{"compound": "LiH3SO", "space_group": "C2/m", "method": "rev-vdW-DF2", "remark": "doubtful: the cell and its end members may not have kept one structure", "LiH3O2–LiH3S2 mixing energy (C2/m endmembers as reference) [meV atom⁻¹]": 72.41}